First-principles data

[r²SCAN+U+rVV10] LiV3OF11 in P21: magnetic moment = 0.00 μB per atom